First-principles data

Sr₃Bi₂Si₃O₁₂ (Ia-3d) by r2SCAN meta-GGA -> enthalpy of formation -2.71 eV atom⁻¹
AgTe₃ (Im-3m) by rev-vdW-DF2 -> enthalpy of formation 0.00 eV atom⁻¹